## YLuScAlO6 (R3), on the lattice of LuInScAlO6
DFT-r2SCAN results
theoretical minimum direct band gap: 5.072 eV

## SbAlSe2Te (R3m)
PET-OMAD-S+D3(BJ) (machine-learned potential) results
ΔEf: -0.36 eV/atom

## Mo2S3Te (P3m1), +1% uniaxial strain along [11-20]
GW (G0W0 from PBE) results
theoretical Eg: 0.59 eV

## CdF2, sheet
DFT-PBEsol results
mean NN distance: 2.243 angstrom
thickness between the outermost atoms: 1.992 angstrom
lattice parameter a: 3.481 angstrom
⟨dNN⟩ (F site, 3-fold coordination): 2.243 angstrom

## AsSbSTe₂ (No. 160), at 2 GPa
PBE+D3(BJ) results
remark: without LO-TO splitting
top zone-centre optical mode: 216 cm-1

## HgZn7SeTe7 (Pm), +2% uniaxial strain along [001], other dimensions held
DFT-r2SCAN results
theoretical Eg: 0.88 eV

## ZnPbS2 (P4/mmm)
DFT-r2SCAN results
density of states within about 0.2 eV of the Fermi energy: 0.169 states/eV per atom
mean Fermi velocity ⟨vF⟩: 7.366 10⁵ m/s

## MgCo₆Ge₃Si₃ (No. 187), +1.2% biaxial strain in the (0001) plane
PET-OMat-S (machine-learned potential) results
mean atomic volume: 12.8 Å^3/atom

## Ta₂Mo₃Co₃ (No. 38)
DFT-PBEsol results
density of states within about 0.2 eV of the Fermi energy: 1.276 states/eV per atom

## ordered Cd₀.₈Hg₀.₂Te (No. 44)
DFT-PBEsol results
lowest Γ-point phonon frequency excluding acoustic modes (imaginary reported as negative): 22.70 cm-1

## Fe₂OF₃ (No. 63), +1% biaxial strain in the (001) plane
SCAN results
remark: not the ground state; doubtful
density of states within about 0.4 eV of the Fermi energy: 0.432 states/eV per atom
electron spin polarization in an energy window around EF: -99.97 %

## SnGeSi10 (Cm)
DFT-r2SCAN results
shortest Sn–X distance (X in the first shell): 2.541 angstrom
d_max from Sn to its first coordination shell: 2.565 angstrom